Computed values

According to LAK on r²SCAN geometries, an In atom (neighbours O at 2.04, 2.06, 2.13, 2.19 and 2.20 Å; nearest metal Ga at 2.85 Å; 7.24 Å from the defect) at an O vacancy holding one H (charge 0; as H on metal; the missing O was bonded to 1 In, 1 Ga and 2 Zn; nearest metals Zn at 2.0 Å, Zn at 2.0 Å, Ga at 2.5 Å, In at 2.6 Å and Ga at 3.3 Å) in amorphous InGaZnO4 (remark: a learned potential made the glass; this form is never the stable one in HSE06) has a spin-up minus spin-down s-electron count in the atomic PAW sphere of 0.002 electrons, a p spin population ρp inside the atom's PAW sphere of 0.001 electrons and a d-orbital spin population in the atom's PAW sphere of 0.001 electrons.